First-principles data

Crystal, Space group, System, Theory, Remark, Incompressibility [GPa], measured
CdTe3Zn2, Imm2, -, MACE-MPA-0 (machine-learned potential), -, 42, -
Ag9AuGeIn, Pm, -, MACE-MPA-0 (machine-learned potential), -, 77, -
Ta3Al3C5, P63/mmc, -, SevenNet-0 (machine-learned potential), -, 209, -
Cu3Se2, P4mm, -, PET-OMAD-S (machine-learned potential), -, 79, -
HfNbO4, P21/c, -, SevenNet-l3i5 (machine-learned potential), -, 217, -
BaSrF2Cl2, R-3m, -, PET-MAD-S 1.6 (machine-learned potential), -, 30, -
NbP2Ta, P-6m2, -, PET-MAD-S 1.6 (machine-learned potential), -, 169, -
In2BiSbS4, C2/m, -, PET-OMat-S (machine-learned potential), -, 44, -
Nb, Im-3m, -, GGA-PBE, -, 172, "bulk modulus = 171.8 GPa (single crystal, from measured elastic constants)"
CMoNNb, P3m1, "P3m1-ordered, unlike-pair fraction 62%", SevenNet-l3i5 (machine-learned potential), -, 299, -
NaLiBi2O6, R3, -, MACE-MPA-0 (machine-learned potential), -, 44, -
AuS, Fm-3m, -, MACE-MPA-0 (machine-learned potential), -, 109, -
rock-salt NTa, -, -, PW91, -, 332, NTa (phase not stated): bulk modulus = 288 GPa
MoN8Ti7, P2/m, -, GFN1-xTB (tight binding), -, 193, -
Nb3P4Ta, C2/m, -, MACE-MPA-0 (machine-learned potential), -, 109, -
Mg2PbSr, P4/mmm, -, PET-MAD-S 1.6 (machine-learned potential), doubtful: it relaxed to a cell whose proportions differ from the given one's by over 8%, 28, -